Simulation summary

- InGaZnO4 (amorphous, low density, 4.75 g/cm³), In atom (neighbours O at 2.05, 2.13 and 2.16 Å; nearest metal Zn at 3.02 Å; 2.11 Å from the defect) with the most spin in its sphere at an O vacancy (charge +1; the missing O was bonded to 2 In and 1 Zn; nearest metals In at 2.1 Å, Zn at 2.4 Å, Zn at 2.8 Å, Zn at 3.7 Å and Ga at 4.0 Å): DFT-r2SCAN (remark: a learned potential made the glass; this form is never the stable one in HSE06) s-orbital spin population in the atom's PAW sphere 0.219 electrons, n_p↑ − n_p↓ within the atomic PAW sphere 0.099 electrons, d spin density integrated over the atom's PAW sphere -0.006 electrons